BEEF-vdW predicts that a (001)-oriented Cr₃Co surface (space group Cmcm) (8.0 Å film) (remark: doubtful) has a vacuum work function of 5.02 eV. DFT-LDA gives a (001)-oriented Ir₂RhAl₈ surface (space group Immm) (17.1 Å film) a vacuum work function of 4.59 eV. r2SCAN+D3(BJ) gives a (110)-oriented HfZr₂CN₂ surface (space group I4/mmm) (9.1 Å film) a vacuum work function of 2.36 eV. HISS predicts that a (110)-oriented Hf₅Rh₄Zn surface (space group P4/mmm) (9.3 Å film) has a vacuum work function of 4.15 eV. vdW-DF2 predicts that a sheet of TaMoSe4 (space group Pmma) (4 layers) has a vacuum work function of 5.90 eV. HSE12s gives a (010)-oriented Sr₂AgAl surface (space group P2₁/m) (7.0 Å film) a vacuum work function of 2.83 eV. rMS-RPBEl gives a slab cut parallel to the (111) plane of VPd₃ (about 11 Å thick, with Pt for the outermost Pd) a vacuum work function of 5.11 eV. HSE predicts that a (100)-oriented Pd₂GeSi surface (space group P2₁) (4.9 Å film) (remark: doubtful) has a vacuum work function of 4.47 eV. HSE gives a (112̄0)-oriented CoNiCu₄ surface (space group P3m1) (3.7 Å film) a vacuum work function of 4.29 eV. vdW-DF-cx predicts that a (001)-oriented Ca₃InGa surface (space group Cmcm) (7.9 Å film) has a vacuum work function of 2.57 eV. r2SCAN+D3(BJ)+SOC predicts that the (010) surface of YSc2Hf3N6 (space group C2/m) (4.8 Å film) has a vacuum work function of 2.86 eV. DFT-LDA gives a (100)-oriented HfPdCuSi₂ surface (space group I4̄m2) (3.8 Å film) a vacuum work function of 4.35 eV.